1. 4H-CSi, Sb-for-C substitution, 4H polytype, hexagonal (h) C site, neutral, 1 unpaired electron, 1e20 defects/cm³, averaged over directions: PBEsol (partly with r2SCAN force constants) + T-matrix and Boltzmann transport (remark: the same calculation in r2SCAN missed its lab check; leaves out scattering by the defect's spin or reorientation; from a small supercell, whose images affect the defect strongly; sensitive to a small gap between the defect's levels) k$_{L}$ (T = 300 K, boundary scattering length 20 nm) 23.8 W/m·K, k$_{L}$ (T = 300 K, boundary scattering length 100 nm) 49.1 W/m·K, k$_{L}$ (T = 300 K, boundary scattering length 1000 nm) 76.3 W/m·K
2. C (Fd-3m), interstitial As, charge +1, 2 unpaired electrons, no free-carrier scattering, 1e20 defects/cm³: HSE06 (partly with r2SCAN force constants) + T-matrix and Boltzmann transport (remark: the same calculation in r2SCAN missed its lab check on dopants that give free carriers; leaves out scattering by the defect's spin or reorientation; from a small supercell, whose images affect the defect strongly) k$_{L}$ (T = 300 K, boundary scattering length 20 nm) 57.7 W/m·K, k$_{L}$ (T = 300 K, boundary scattering length 100 nm) 135 W/m·K, k$_{L}$ (T = 300 K, boundary scattering length 1000 nm) 218 W/m·K
3. InP, Si-for-In substitution, charge +1, no free-carrier scattering: HSE06 (partly with r2SCAN force constants) + T-matrix and Boltzmann transport (remark: the same calculation in r2SCAN missed its lab check on dopants that give free carriers; the defect's scattering is probably a little low) κ$_{L}$ at 300 K with 1 × 10¹⁷ defects/cm³ 71.6 W/m·K, k$_{L}$ (300 K, defect conc. 1e18 cm⁻³) 70.2 W/m·K, lattice thermal conductivity κ$_{l}$ (300 K, 1e19 defects/cm³) 60.9 W/m·K, κ$_{ph}$ (T = 300 K, N$_{def}$ = 1 × 10²⁰ cm⁻³) 33.8 W/m·K, lattice part of the thermal conductivity at 300 K with 1 × 10²¹ defects per cm³ 13.6 W/m·K
4. MgO, Al-for-Mg substitution, charge +1, no free-carrier scattering, 1e20 defects/cm³: PBEsol (partly with r2SCAN force constants) + T-matrix and Boltzmann transport (remark: the same calculation in r2SCAN missed its lab check on dopants that give free carriers; the defect's scattering is probably a little low) k$_{L}$ (T = 300 K, boundary scattering length 20 nm) 18.6 W/m·K, k$_{L}$ (T = 300 K, boundary scattering length 100 nm) 30.4 W/m·K, k$_{L}$ (T = 300 K, boundary scattering length 1000 nm) 41.1 W/m·K
5. beta-N$_{4}$Si$_{3}$ (#176), Mn-for-Si substitution, charge -2, 5 unpaired electrons, no free-carrier scattering, 1e20 defects/cm³, averaged over directions: HSE06 (partly with r2SCAN force constants) + T-matrix and Boltzmann transport (remark: the same calculation in r2SCAN missed its lab check on dopants that give free carriers; the defect's scattering is probably a little low; leaves out scattering by the defect's spin or reorientation; may not be converged in the phonon mesh; this method makes the pure crystal's conductivity far too high) k$_{L}$ (T = 300 K, boundary scattering length 20 nm) 16.1 W/m·K, k$_{L}$ (T = 300 K, boundary scattering length 100 nm) 27.9 W/m·K, k$_{L}$ (T = 300 K, boundary scattering length 1000 nm) 44.9 W/m·K
6. GaSb, Si-for-Ga substitution, charge +1, no free-carrier scattering: HSE06 (partly with r2SCAN force constants) + T-matrix and Boltzmann transport (remark: the same calculation in r2SCAN missed its lab check on dopants that give free carriers; the defect's scattering is probably a little low) κ$_{L}$ at 300 K with 1 × 10¹⁷ defects/cm³ 40.8 W/m·K, k$_{L}$ (300 K, defect conc. 1e18 cm⁻³) 40.7 W/m·K, lattice thermal conductivity κ$_{l}$ (300 K, 1e19 defects/cm³) 40.0 W/m·K, κ$_{ph}$ (T = 300 K, N$_{def}$ = 1 × 10²⁰ cm⁻³) 34.8 W/m·K, lattice part of the thermal conductivity at 300 K with 1 × 10²¹ defects per cm³ 20.7 W/m·K
7. sapphire (Al$_{2}$O$_{3}$), interstitial P, charge +3, no free-carrier scattering, 1e20 defects/cm³: r2SCAN + T-matrix and Boltzmann transport (remark: this method missed its lab check on dopants that give free carriers; the defect's scattering is probably a little low) in-plane (⊥ c) lattice thermal conductivity at 300 K 27.0 W/m·K, c-axis lattice thermal conductivity κ$_{L}$ at 300 K 28.2 W/m·K
8. ZnInGaO4 (R3m), Hf on In's site, ordered model, charge +1, no free-carrier scattering, 1e20 defects/cm³, averaged over directions: r2SCAN + T-matrix and Boltzmann transport (remark: this method missed its lab check on dopants that give free carriers; the defect's scattering is probably a little low; the real, disordered material conducts heat much less well) κ$_{L}$ (300 K, defect IFC perturbation only) 23.6 W/m·K
9. diamond cubic Si (Fd-3m), interstitial Mg, charge +2, no free-carrier scattering, 1e20 defects/cm³: r2SCAN + T-matrix and Boltzmann transport (remark: this method missed its lab check on dopants that give free carriers) κ$_{lat}$ at 300 K with defect-induced IFC changes alone (defect mass set to zero) 123 W/m·K
10. AlN, Sc-for-Al substitution, neutral, 1e20 defects/cm³: r2SCAN + T-matrix and Boltzmann transport (remark: this method missed its lab check) in-plane (⊥ c) lattice thermal conductivity at 300 K 205 W/m·K, c-axis lattice thermal conductivity κ$_{L}$ at 300 K 191 W/m·K
11. AlAs, P-for-Al substitution, charge +2, no free-carrier scattering: HSE06 (partly with r2SCAN force constants) + T-matrix and Boltzmann transport (remark: the same calculation in r2SCAN missed its lab check on dopants that give free carriers; the defect's scattering is probably a little low) κ$_{L}$ at 300 K with 1 × 10¹⁷ defects/cm³ 100 W/m·K, k$_{L}$ (300 K, defect conc. 1e18 cm⁻³) 99.0 W/m·K, lattice thermal conductivity κ$_{l}$ (300 K, 1e19 defects/cm³) 91.0 W/m·K, κ$_{ph}$ (T = 300 K, N$_{def}$ = 1 × 10²⁰ cm⁻³) 59.4 W/m·K, lattice part of the thermal conductivity at 300 K with 1 × 10²¹ defects per cm³ 26.2 W/m·K
12. GaN, Cu-for-Ga substitution, charge -1, 1 unpaired electron, no free-carrier scattering, averaged over directions: PBEsol (partly with r2SCAN force constants) + T-matrix and Boltzmann transport (remark: the same calculation in r2SCAN missed its lab check on dopants that give free carriers; the defect's scattering is probably a little low; leaves out scattering by the defect's spin or reorientation; sensitive to a small gap between the defect's levels) κ$_{L}$ at 300 K with 1 × 10¹⁷ defects/cm³ 221 W/m·K, k$_{L}$ (300 K, defect conc. 1e18 cm⁻³) 202 W/m·K, lattice thermal conductivity κ$_{l}$ (300 K, 1e19 defects/cm³) 147 W/m·K, κ$_{ph}$ (T = 300 K, N$_{def}$ = 1 × 10²⁰ cm⁻³) 62.6 W/m·K